Compound & Space group & Functional & Result \\
\hline
Ca$_{2}$Mn$_{3}$O$_{8}$ & C2/m, #12 & DFT-r2SCAN & frequency of the lowest-lying optic mode at the zone centre 193 cm⁻¹ \\
zircon-type YCrO$_{4}$ & - & r2SCAN+U & frequency of the lowest-lying optic mode at the zone centre 88 cm⁻¹ \\
BaPd$_{2}$Sb$_{2}$ & I4/mmm, #139 & DFT-r2SCAN & frequency of the lowest-lying optic mode at the zone centre -36 cm⁻¹; highest Γ-point phonon frequency without LO–TO splitting 160 cm⁻¹ \\
Ta$_{2}$Mo$_{2}$O$_{11}$ & R$\bar{3}$m, #166 & r2SCAN+D4 & frequency of the lowest-lying optic mode at the zone centre -16 cm⁻¹; max. Gamma-point phonon frequency (incl. LO/TO splitting) 1060 cm⁻¹ \\
ordered ZnTe$_{0.75}$Se$_{0.25}$ & P$\bar{4}$3m, #215 & r2SCAN+rVV10 & frequency of the lowest-lying optic mode at the zone centre 58 cm⁻¹; max. Gamma-point phonon frequency (incl. LO/TO splitting) 218 cm⁻¹ \\
Y5Ru2O12 & C2/m & DFT-r2SCAN & frequency of the lowest-lying optic mode at the zone centre 109 cm⁻¹ \\
Hg$_{2}$SiO$_{4}$ & Fddd, #70 & r2SCAN+D4 & frequency of the lowest-lying optic mode at the zone centre 53 cm⁻¹; max. Gamma-point phonon frequency (incl. LO/TO splitting) 977 cm⁻¹; out-of-plane static dielectric constant 9.01 \\
orthorhombic YMnO3 & Pnma & DFT-r2SCAN & frequency of the lowest-lying optic mode at the zone centre 101 cm⁻¹ \\
Lu$_{17}$MnAl$_{6}$O$_{36}$ & P1, #1 & DFT-r2SCAN & frequency of the lowest-lying optic mode at the zone centre 75 cm⁻¹; highest Γ-point phonon frequency without LO–TO splitting 700 cm⁻¹ \\
Sc$_{5}$Ge$_{2}$Te$_{2}$ & Cmce, #64 & DFT-r2SCAN & frequency of the lowest-lying optic mode at the zone centre 65 cm⁻¹; highest Γ-point phonon frequency without LO–TO splitting 249 cm⁻¹ \\
ilmenite-type MgMnO$_{3}$ & - & r2SCAN+U & frequency of the lowest-lying optic mode at the zone centre 261 cm⁻¹ \\